Computed values

The (110) surface plane of tetragonal HfMoSi<sub>4</sub> in #123 (9.1 Å thin film) was studied in PBEsol, where its surface energy equals 1.98 J/m².

The (110) surface plane of tetragonal Y<sub>3</sub>AuZn<sub>2</sub> in #123 (10.0 Å thin film) was studied in PET-OMat-S (machine-learned potential), where its surface energy equals 0.90 J/m².